compound & space group & functional & formation energy per atom [eV/atom] \\
\hline
SnMgK2 & P6_3/mmc & HSE06+D3 & -0.22 \\